CuGeP₂, (110) surface slab, about 8 Å thick (on the ordered crystal's own axes), with As for the outermost P by r²SCAN -> work function φ 5.05 eV
La₃ZnIn₂ (space group P4/mmm, #123), (110) surface plane, 10.6 Å film by HSE06 -> work function φ 2.98 eV
CaNiSi₂ (space group P6₃/mmc, #194), (112̄0) surface plane, 7.7 Å film by rMS-RPBEl -> work function φ 3.75 eV
Hf3Zn2In, (101) film, about 12 Å thick ({301} on the underlying tetragonal axes), with Al for the outermost Zn by r²SCAN -> work function φ 4.11 eV